At the r2SCAN on r2SCAN+rVV10 geometries level, a surface O atom (bonded to 2 Hf, and to Zr of the adsorbate; 0.6 Å below the adsorbate-free surface's top heavy atom) beside the adsorbed product of the step O-H* + O-Zr(OH)3* → (O)2Zr(OH)2* + H2O (earlier: ZrCl4 binds at O-H and loses Cl as HCl, then H2O replaces the grafted group's Cl with OH, releasing HCl (three times)) on hydroxylated (-111) face of monoclinic-phase HfO2 bearing 2.3 terminal and 2.3 bridging OH groups per square nanometer (θ = 0.76 nm⁻²) (remark: the product may have lower forms) shows a Bader charge of O (ground state) of -1.28 e and a Bader charge of O (with the core hole, counting its charge) of -0.78 e.